Crystal  Symmetry  Case  Method  Result
AuTlBr₄  C2/m, No. 12  -  HSE06  calculated band gap 1.50 eV
In3Ga3As2P4  Pmm2  -  EV93  hole mass (harmonic mean over directions) 0.206 m_e
Ti₃ZnC₂ MAX phase  -  -  PET-MAD-S 1.6 (machine-learned potential)  volume 12.5 Å³/atom
SbS  P-3m1  +0.75% shear strain between [11-20] and [0001]  rVV10  lowest optical phonon at the zone centre (negative if imaginary) 16.60 cm⁻¹